Nb2VCN2 (Pm)
functional: SOGGA11
electronic density of states near the Fermi level (within about 0.4 eV): 0.504 states/eV per atom